When Hf(Ti) in a sheet of titanium(IV) selenide (TiSe2) (substituted fraction x = 1/12) is calculated with PBE, the CBM depth below vacuum is 5.3 eV.

We ran HSE06 on the (001) surface of ZrTiO4 (space group P2/c) (5.1 Å film) and found that its CBM depth below vacuum is 2.7 eV.

We ran r2SCAN on the (110) surface of CaBrCl (space group P2/m) (10.6 Å film) and found that its CBM depth below vacuum is 2.0 eV.

When a nanosheet of 4H-stannic sulfide (space group P63mc, hexagonal) (1L) is calculated with HSE06, the CBM depth below vacuum is 4.9 eV. In the lab, SnS2 (P-3m1) shows an electron affinity of 4.2 eV.

When the (010) surface of M'-LuTaO4 (space group P2/c) (5.4 Å film) is calculated with PBEsol, the CBM depth below vacuum is 3.2 eV.

When the (11-20) face of rhombohedral potassium bismuth disulfide (KBiS2) (space group R-3m, rhombohedral) (t_film = 4.2 Å) is calculated with HSE06@PBE, the CBM depth below vacuum is 1.9 eV.

When the (110) surface of In2PAs (space group I-42d) (8.5 Å film) is calculated with PBEsol, the CBM depth below vacuum is 4.0 eV.

We ran r2SCAN on the orthorhombic HfWO4(100) surface (space group Pmn21, orthorhombic) (t_film = 4.5 Å) and found that its CBM depth below vacuum is 2.5 eV.